Calculated properties

Within DFT-HSE06, Sc2O2S (P-3m1, #164) is found to have a theoretical band gap of 3.17 eV. Within DFT-r2SCAN, NaPd3H (Amm2, #38) is found to have an E_form of -0.15 eV/atom. NbP2 (10-1) (C2/m, #12) was studied in DFT-r2SCAN, where its surface energy γ equals 1.23 J/m^2. Ta2VO6 (P4_2/mnm, #136) (u: 4.0, double counting: following, bands: r2scan, kelvin: 600, wavelength: 633) was studied in r2SCAN+DMFT at 600 K with U = 4 eV and no U on the anions, where its paramagnetic gap from the DMFT optics calculation equals 1.5 eV, its 633 nm optical reflectivity within DMFT equals 20 %, its DMFT absorption coefficient at 633 nm equals 3.1 per μm, its optical absorption edge of the insulator at α = 5 μm⁻¹ from dynamical mean-field theory equals 2.1 eV and its DMFT solar absorptance of an insulating film 200 nm thick equals 35 %.